Simulation summary

crystal & symmetry & system & theory & remark & DOS within ~0.2 eV of EF [states/eV per atom] \\
\hline
Ti5C2N3(100) & C2/m & 6.7 Å thick film & optB88-vdW & doubtful: the k-mesh, or the interpolation on it, may be too coarse & 0.313 \\
NbWS3Se & Cm & two-dimensional (2D) nanosheet, 1-layer-thick film & r2SCAN+D3(BJ) & - & 0.388 \\